First-principles data

## reaction MoH2Cp2* + H* → MoH2(Cp)* + CpH* on Mo(321)
rev-vdW-DF2 results
remark: this method missed its lab check; only an estimate, as no saddle converged
activation barrier from the separately adsorbed reactants: 1.69 eV

## the reaction Ru(C6H6)* + O* → Ru* + cyclo[CH(O)CHCHCHCHCH]* on Ru(10-11)
rev-vdW-DF2 results
remark: this method missed its lab check; the saddle is only one stage's, and another may be higher; DFT didn't follow the whole path
activation barrier from the separately adsorbed reactants: 2.28 eV